Computed values

At the r2SCAN meta-GGA level, Ca3Zn8 (Immm) shows a unscreened plasma energy of free electrons of 5.99 eV, a least unscreened plasma energy over polarisations of 5.09 eV, a lowest plasmon of 11.36 eV, a plasmonic quality −ε1/ε2 at 633 nm of 1.7, a sunlight absorbed by an opaque piece of 21 % and a daylight through a 10 nm film of 41 %.

According to r2SCAN meta-GGA, Pd5Sn2 (Ibam) has a unscreened plasma energy of free electrons of 4.96 eV, a least unscreened plasma energy over polarisations of 4.28 eV, a plasmonic quality −ε1/ε2 at 633 nm of 0.32, a sunlight absorbed by an opaque piece of 35 %, a daylight through a 10 nm film of 29 % and a width of hyperbolic range of 0.00 eV.

According to r2SCAN meta-GGA, La5Ni5Zn2 (C2/m) has a unscreened plasma energy of free electrons of 2.50 eV, a least unscreened plasma energy over polarisations of 1.98 eV, a lowest plasmon of 11.80 eV, a sunlight absorbed by an opaque piece of 41 %, a daylight through a 10 nm film of 21 % and a width of hyperbolic range of 0.00 eV.

According to r2SCAN meta-GGA, Pr2Rh3Ge (R-3m) has a unscreened plasma energy of free electrons of 4.50 eV, a least unscreened plasma energy over polarisations of 3.93 eV, a lowest plasmon of 12.67 eV, a plasmonic quality −ε1/ε2 at 633 nm of 0.08, a sunlight absorbed by an opaque piece of 40 % and a daylight through a 10 nm film of 21 %.

At the r2SCAN meta-GGA level, K (Cmcm) shows a unscreened plasma energy of free electrons of 4.24 eV, a lowest plasmon of 3.75 eV, a plasmonic quality −ε1/ε2 at 633 nm of 12, a sunlight absorbed by an opaque piece of 8 %, a daylight through a 10 nm film of 94 % and a width of hyperbolic range of 0.00 eV. In experiments on K (Im-3m), the plasma energy is 3.9 eV.

At the r2SCAN meta-GGA level, Sr3Zn4Al2 (C2/m) shows a unscreened plasma energy of free electrons of 3.39 eV, a least unscreened plasma energy over polarisations of 2.55 eV, a lowest plasmon of 10.98 eV, a plasmonic quality −ε1/ε2 at 633 nm of 0.57, a sunlight absorbed by an opaque piece of 37 % and a daylight through a 10 nm film of 29 %.

According to r2SCAN meta-GGA, A15 Nb3Ir has a unscreened plasma energy of free electrons of 4.14 eV, a lowest plasmon of 13.92 eV, a plasmonic quality −ε1/ε2 at 633 nm of 0.14, a sunlight absorbed by an opaque piece of 34 %, a daylight through a 10 nm film of 11 % and a mean interband ε2 from 800 to 2500 nm of 61.

At the r2SCAN meta-GGA level, Sc2Pd3Ga2 (C2/m) shows a unscreened plasma energy of free electrons of 4.02 eV, a least unscreened plasma energy over polarisations of 3.67 eV, a lowest plasmon of 12.78 eV, a plasmonic quality −ε1/ε2 at 633 nm of 0.34, a sunlight absorbed by an opaque piece of 41 % and a daylight through a 10 nm film of 34 %.